| Compound | Space group | Case | Method | Remark | Result |
|---|---|---|---|---|---|
| Sc-Al compound ScAl | Pm-3m | interstitial F diffusion | PBEsol on rescaled r2SCAN geometries | not checked against measurements | migration barrier for diffusion in three dimensions (without zero-point energy) 1.05 eV; migration barrier for diffusion in three dimensions (with zero-point energy from r2SCAN) 1.06 eV |
| O-site vacancy in 1:5 In:Ga amorphous oxide (cation atomic ratio) | - | averaged over sites | HSE06 | a learned potential made the glass; not checked against measurements; the RPA puts such levels lower in energy | transition level below conduction band (+2/0) 0.21 eV; transition level below conduction band (+2/0, after any downhill hop at each charge) -0.05 eV; transition level below conduction band (+2/0, with both charges kept at one site) 0.33 eV |
| the gas-phase ion-pair formation e⁻ + TiMeCl3 → TiCl3⁻ + CH3⁺ + e⁻ | - | - | PBE0-D3(BJ)//ωB97X-D3(BJ) | not checked against measurements | thermochemical threshold energy at 0 K 10.12 eV |
| gaseous P(CF3)2 | - | name: bis(trifluoromethyl)phosphorus | ωB97M-V without VV10//ωB97X-D3(BJ) | not checked against measurements | mean static electronic polarizability 8.35 Å³ |